Computed values

RaB2O4 (R-3) | r2SCAN+rVV10 | magnetic moment 0.00 μB/atom
GaKCs2F6 (R-3m) | r2SCAN+rVV10 | magnetic moment 0.00 μB/atom
InGa2Sb3 (Cmc21) | r2SCANh | magnetic moment 0.00 μB/atom
Ta2IrAlO8 (P2) | HSE06 | magnetic moment 0.00 μB/atom
Er2ZrNi2 (P-1) | r2SCAN (remark: 4f moments left out) | magnetic moment 0.00 μB/atom
RuCu2I5 (Cm) | revTPSS | magnetic moment 0.00 μB/atom
AlCuCOCl4 (P-1) | r2SCAN+rVV10 | magnetic moment 0.00 μB/atom
triclinic WCuO4 | HSE06 | magnetic moment 0.00 μB/atom